Simulation summary

crystal & space group & method & result \\
\hline
Sr2AgBi & Fm-3m, cubic & N12 & isotropic shear modulus μ (Hill approximation) 22.82 GPa; VRH-averaged elastic modulus E 55.44 GPa; relative energy E_rel vs. the P4/mmm (form 1) polymorph -84.66 meV per atom; VRH Poisson's ratio 0.215; longitudinal wave speed cL in a polycrystal 3.131 km s⁻¹; isotropic aggregate VS 1.887 km s⁻¹ \\
C10H16N2O3Se4 & C2/c, monoclinic & rVV10 & isotropic shear modulus μ (Hill approximation) 5.39 GPa; VRH-averaged elastic modulus E 14.10 GPa; VRH Poisson's ratio 0.307 \\
SbRhF6 & R-3, rhombohedral & SevenNet-l3i5 (machine-learned potential) & isotropic shear modulus μ (Hill approximation) 16.74 GPa; VRH-averaged elastic modulus E 39.62 GPa; C11 38.20 GPa; C12 -1.42 GPa; C13 20.75 GPa; C33 55.09 GPa \\
Rb5AuO2Se & P4/mmm, tetragonal & MACE-MPA-0 (machine-learned potential) & isotropic shear modulus μ (Hill approximation) 10.96 GPa; VRH-averaged elastic modulus E 28.28 GPa; C11 42.54 GPa; C12 6.14 GPa; C13 12.12 GPa; C33 61.62 GPa \\